Crystal; Space group; System; Functional; Remark; Result
monoclinic HfO₂; P2₁/c; sulfur dopant on an oxygen site paired with a vacant oxygen site, on the O site with 3 Hf neighbours at a mean 2.08 Å and the O site with 3 Hf neighbours at a mean 2.08 Å, net spin 0 μB at charge +2 and 1 μB at charge +1, in a metastable form at charge +1; HISS; "it has rearranged away from the named sites; such barriers missed their lab check, and real ones can be far lower"; activation barrier for capture of an electron at charge +2, Marcus model 0.03 eV
Ni atom inserted into amorphous Zr₂Al₂O₇; -; charge +2, mean over cells; DFT (r2SCAN); a learned potential made the glass; "Bader charge of nickel (Ni) at the beginning of the diffusion hop 1.26 e; initial-state total magnetic moment for migration 2 μ_B; d_NN(Ni) in the initial state of migration 1.98 Å; strain energy of the amorphous host at the initial state of the hop 2.46 eV"
Hf(CH₃)I₃···Ga(CH₃)₂I product complex formed by gas-phase ligand exchange between HfI₄ and Ga(CH₃)₃; -; singlet; ωB97X-D3(BJ); -; "r(Hf–I) of the scissile bond 2.86 Å; Hf–I Mayer BO (bond cleaved in the reaction) 0.68; r(Ga–C) of the scissile bond 4.46 Å; Ga–C Mayer BO (bond cleaved in the reaction) 0.00; Hf-C bond distance (bond that forms during the reaction) 2.16 Å; Mayer bond order of the new Hf–C bond made by the reaction 1.21"
(0001)-oriented α-Al₂O₃ with a hydroxylated surface (15.3 bridging OH sites/nm²); -; band of the O-H stretch of OH bonded to two Al (one mode per cell) at the reacting site after the step O-SiMe3* + AlMe3 → O-AlMe2* + SiMe4 (earlier: SiMe3(NMe2) binds at O-H and loses NMe2 as HNMe2), 1.4 nm² cell; rev-vdW-DF2; "not checked against measurements; the product may have lower forms"; infrared intensity I_⊥ (per cell, field perpendicular to the surface plane) 10 km/mol